formula  space group  system  theory  remark  result
monoclinic HfO2  P21/c  Sn on Hf's site next to a vacancy of O, charge -1, spin 1/2, on the O site with 3 Hf at a mean 2.08 Å, about C1 symmetry, nucleus: Sn with 3 O at 2.12 to 2.44 Å, part of the defect and with the most spin  r2SCAN on HSE06 geometries  -  net spin on the atom (in its Voronoi cell) 0.369 electrons
diamond cubic Si  -  calcium interstitial, charge +1, spin 1/2, about C3v symmetry, nucleus: Si with 4 Si at 2.35 to 2.36 Å, 8.07 Å from the atom with the most spin, mean of 6 alike  r2SCAN on HSE06 geometries  probably depends on the cell's size  net spin on the atom (in its Voronoi cell) 0.004 electrons
beta-Si3N4  P63/m  O on N's site next to P on Si's site, charge +1, spin 1/2, on the N site with 3 Si at a mean 1.73 Å, about Cs symmetry, nucleus: Si with 4 N at 1.70 to 1.78 Å, 2.89 Å from the atom with the most spin, mean of 2 alike  PBEsol on HSE06 geometries  this charge is never the stable one  net spin on the atom (in its Voronoi cell) 0.003 electrons
4H-SiC  -  oxygen incorporated on the carbon sublattice next to the fluorine interstitial, 4H polytype, charge 0, spin 1/2, on the quasi-cubic site of C, about Cs symmetry, nucleus: Si with 4 C at 1.87 to 1.89 Å, 2.73 Å from the atom with the most spin, mean of 2 alike  DD-PBE0 on HSE06 geometries  -  net spin on the atom (in its Voronoi cell) 0.056 electrons
α-quartz SiO2  P3221  interstitial F next to interstitial H, charge -1, spin 1/2, about C1 symmetry, nucleus: F with 1 Si at 1.70 Å, part of the defect, 2.55 Å from the atom with the most spin  hybrid DFT (HSE06)  this charge is never the stable one  net spin on the atom (in its Voronoi cell) 0.009 electrons; net p spin on the atom (in its PAW sphere) 0.008 electrons